First-principles data

formula; space group; theory; remark; piezoelectric stress coefficient e11 [C m⁻²]; piezoelectric stress coefficient e12 [C m⁻²]; piezoelectric stress coefficient e13 [C m⁻²]; piezoelectric stress coefficient e14 [C m⁻²]; piezoelectric stress coefficient e15 [C m⁻²]; piezoelectric stress coefficient e16 [C m⁻²]
GaSeS; P1; r2SCAN+rVV10 and r2SCAN; signs depend on the cell's orientation; 0.12; -0.07; 0.07; -0.06; 0.08; -0.19